- diffusion of the pair of substitutional Al and a vacancy on Si sites along the (211) twin boundary in C11b WSi2: GGA-PBEsol (remark: not checked against measurements) energy of the defect at the boundary minus that of the same defect in bulk WSi2 -1.04 eV